Simulation summary

Formula & Symmetry & System & Theory & Result \\
\hline
Mg3ZnO4 & C2/c & - & DD-PBE0 & calculated widest gap near the Fermi level 6.431 eV; calculated gap between filled and empty levels 6.431 eV \\
TiCoInS3 & P21/m & - & DFT-PBEsol & density of states within about 0.4 eV of the Fermi level 0.531 states/eV per atom; spin polarisation near the Fermi level -10.54 %; largest spin moment on one atom 0.638 μB \\
Zn3Cd2S3Se2 (100) surface & Imm2 & t_film = 7.9 Å & HSEsol+SOC & ionization potential 6.44 eV \\
Pb4Sn4S2TeSe5 & Pm & - & DFT-r2SCAN & density 6.842 g/cm³; mean distance to the nearest neighbour 2.886 Å; lattice constant a 7.582 Å; lattice constant b 4.306 Å; lattice constant c 14.29 Å; β of the conventional cell 100.5 ° \\